DFT results

Task: estimate the GGA-PBEsol result for HfVO4 (space group Pc, #7) (in the HfWO4 lattice).
Answer: mean distance to the nearest neighbour 1.919 Å and mean distance from the V site to its 7 nearest neighbours 2.088 Å

Task: estimate the LDA result for an isolated sheet of SnCdSSe.
Answer: mean distance to the nearest neighbour 2.540 Å, height between the outermost atoms 2.689 Å, lattice constant a 4.106 Å and lattice constant b 4.198 Å

Task: estimate the GGA-PBE result for Hf5ZrN6 (space group P-62m, #189) (ε = +2.25% along [0001], all other strain components zero).
Answer: mean distance to the nearest neighbour 2.289 Å, shortest distance from N to its first shell of neighbours 2.284 Å and longest distance from N to its first shell of neighbours 2.318 Å

Q: What does GGA-PBEsol give for Mg2HgS3 (space group P3m1, #156) (in the Cd2HgS3 lattice)?
A: The mean distance to the nearest neighbour is 2.517 Å and the mean distance from the Mg site to its 4 nearest neighbours is 2.510 Å.